Calculated properties

a Si dangling bond (backed by two O and one Si) near the interface of SiO2 on Si0.75Ge0.25(110) strained to Si, 1.4 Å into the amorphous SiO2 from interface 1, total charge 0, reaction: Si• + H2S → Si-SH + H
functional: r2SCAN meta-GGA
remark: one path at one site in one model; the bonds that change differ from those named; the released atom ends up bonded, not free; may include a change elsewhere in the stack; not checked against measurements
ETS − EIS: 0.20 eV
Ea,rev: 1.54 eV
total-energy change from initial to final state: -1.33 eV

an O vacancy near the interface of SiO2 on Si(001) (model 3), 0.1 Å into the amorphous SiO2 from interface 1, total charge 0, reaction: Si-Si + H2O → Si-OH + H-Si
functional: r2SCAN meta-GGA
remark: one path at one site in one model; not checked against measurements
ETS − EIS: 1.75 eV
Ea,rev: 2.42 eV
total-energy change from initial to final state: -0.67 eV